At the DFT (LDA) level, Hf2Ti2C3N (space group R-3m) (remark: doubtful: it includes the strain energy of another functional's geometry) shows an enthalpy of formation of -1.4 eV/atom.
At the hybrid DFT (HSE06) level, GaAl3B2N6 (space group Cm) shows a calculated energy gap of 5.3 eV.
At the PBEsol+D3 level, a sheet of BiSbTe3 (space group P21/m) (2-layer) shows an electron affinity χ of 4.3 eV.
According to WC, the HgMg3S3Se(11-20) surface (space group P3m1) (4.1 Å thin film) has an electron affinity χ of 3.2 eV.
According to DFT (PBEsol), ScNbO4 (space group I-4m2) (remark: doubtful) has a hole effective mass (harmonic mean over directions) of 2.056 m₀.
At the DFT (PBE) level, the (0001) surface of WPb2 (space group P6222) (12.6 Å film) shows a D(E) averaged from about 0.2 eV below to about 0.2 eV above EF of 0.695 states/eV per atom.
At the PBE+D3(BJ) level, a sheet of W4S3O5 (space group Cm) (2-layer) (remark: doubtful) shows an IP of 4.7 eV.
According to PBEsol0, ScGe2SbTe5 (space group P3m1) has a calculated width of the largest electronic gap close to EF of 1.210 eV and a calculated E_LUMO − E_HOMO of 1.210 eV.
According to DFT (PBE), the TiNbO4(100) surface (space group I-4m2) (7.8 Å thin film) has a D(E) averaged from about 0.2 eV below to about 0.2 eV above EF of 0.174 states/eV per atom.
At the PBE+D3(BJ) level, a sheet of GeP (space group C2/m) (3 layers) shows an energy of cleavage of 0.6 J/m².
According to DFT (PBE), the ZrCrRu2(110) surface (space group P4/mmm) (8.9 Å thin film) has a surface energy of 2.0 J/m².
At the r2SCAN+D3(BJ) level, SnGeBi4Se8 (space group Cm) (remark: doubtful: it includes the strain energy of another functional's geometry) shows an enthalpy of formation of -0.4 eV/atom.
According to WC, the Cd2HgS2Se(11-20) surface (space group P3m1) (4.3 Å thin film) has an electron affinity χ of 4.1 eV.
At the DFT (r2SCAN) level, ZrTe2 (space group P-3m1) shows a D(E) averaged from about 0.4 eV below to about 0.4 eV above EF of 0.287 states/eV per atom.
According to DFT (PBEsol), a sheet of TiCrCl6 has an electron affinity χ of 5.1 eV.
According to DFT (PBE), the ilmenite MgSnO3(11-20) surface (10.7 Å thin film) has an IP of 6.7 eV.
At the HSE06@PBE level, Li4AlGa3O8 (space group P1) shows a calculated energy gap of 5.5 eV.
According to MACE-MPA-0 (machine-learned potential), the WZ InP(10-10) surface (7.3 Å thin film) has a surface energy of 0.5 J/m². Experiment gives InP (F-43m) a surface energy of 0.86 J/m² (single crystal, (110) face, indentation bend fracture).
According to DFT (r2SCAN), a neutral Te-on-W antisite (next to 3 S and 3 Te) in W2SSeTe2 (space group P3m1) (24-atom cell) (remark: doubtful) has a total spin moment per cell of 0.231 Bohr magnetons and a largest single-site spin moment (m_max) of 0.055 Bohr magnetons.
According to AM05, the Cd2ZnS2Se(11-20) surface (space group P3m1) (6.2 Å thin film) has a surface energy of 0.4 J/m².
At the rVV10 level, a neutral Be-on-Se antisite in zinc-blende BeSe (space group F-43m) (54-atom cell) shows a total spin moment per cell of 1.999 Bohr magnetons and a largest single-site spin moment (m_max) of 0.359 Bohr magnetons.
At the DFT (r2SCAN) level, MgZn2Al2Si3N8 (space group Pm) (remark: doubtful: it includes the strain energy of another functional's geometry) shows an excess enthalpy over a mechanical mixture of Pm Zn3Al2Si3N8 and Pm Mg3Al2Si3N8 of 0.090 meV per atom.
At the DFT (PBE) level, the L12 PtNi3(111) surface (space group Pm-3m) (8.4 Å thin film) shows a net magnetization of 0.7 μ_B/atom.
According to WC, In2GaSb3 (space group Cc) has a calculated energy gap of 0.0 eV.
At the optB88-vdW level, Rb2ZnNiCl6 (space group P-3m1) shows a B0 of 23 GPa.
According to DFT (PBE), ScCdGaC2 (space group P-4m2) has a maximum phonon frequency at Γ (simulation cell) of 556.6 cm^-1.
According to DFT (PBE), the TaWMo(010) surface (space group Fmm2) (6.9 Å thin film) has a D(E) averaged from about 0.2 eV below to about 0.2 eV above EF of 0.971 states/eV per atom.
According to HSE06@PBE, the (11-20) surface of MgCdZnO3 (space group P3m1) (6.7 Å film) has a calculated energy gap of 2.8 eV.
According to DFT (PBEsol), Vac(B)^0 in YB6 (space group Pm-3m) (28-atom supercell, Y-rich conditions) has a formation energy E_f of 2.4 eV.
At the DFT (PBEsol) level, In4AlN5 (space group C2/m) shows a B0 of 192 GPa.
According to DFT (PBE), the (11-20) surface of wurtzite AlP (space group P63mc) (3.9 Å film) has an electron affinity χ of 3.8 eV.
At the DFT (LDA) level, a (001) slab of lautite (CuAsS) (10.7 Å thin film) shows a D(E) averaged from about 0.2 eV below to about 0.2 eV above EF of 0.427 states/eV per atom.